Calculated properties

Calculations on PdTi2S4 (C2/m, No. 12) with DFT (r2SCAN) yield a V_zz at the Ti nucleus of -1.05 ×10²¹ V/m², an EFG asymmetry parameter η at the Ti site of 0.27, an absolute value of eQV_zz/h at the titanium nucleus of 6.25 MHz and a highest-frequency Ti NQR line of 1.33 MHz. With r2SCAN+rVV10, we obtain for C4H20B20Te4 (P-1, No. 2) a Pugh's ratio B/G of 1.66, a longitudinal sound velocity of 2.92 km s⁻¹, a transverse sound velocity of 1.69 km s⁻¹, a mean sound speed of 1.87 km s⁻¹, a Debye temperature of 249 K and a κ_L,min of 0.70 W/m-K.